{"compound": "Ru(0001) surface with a monolayer of hydrogen adsorbed at fcc hollow sites", "system": "O atom (in H2O2; bonded to H and O; donating an H bond to O) of reacted O3 (split into H2O2 (with H2 from the slab, on Ru) and O (on Ru)), 0.99 nm⁻² coverage", "method": "r2SCAN ΔSCF on r2SCAN+rVV10 geometries", "remark": "not checked against measurements; other products may be lower", "core-level O 1s binding-energy shift (relative to O bonded to 2 O in gaseous O3, after adding the adsorbate-free surface's work function) [eV]": -10.54, "initial-state part of the O 1s shift (relative to O bonded to 2 O in gaseous O3, after adding the adsorbate-free surface's work function) [eV]": -6.44, "final-state (screening) part of the O 1s shift (relative to O bonded to 2 O in gaseous O3, after adding the adsorbate-free surface's work function) [eV]": -4.10}